DFT (PBEsol) predicts that the fcc Al Σ11[1$\bar{1}$0](441)/($\bar{2}$$\bar{2}$5) ATGB (remark: not checked against measurements; a lower structure may exist; the work of separation may be too high; may not be converged) has a work of separation of 1.82 J/m². DFT (PBEsol) predicts that the [001] symmetric tilt GB Σ13(320) of fcc-Rh (remark: not checked against measurements) has a work of separation of 4.34 J/m².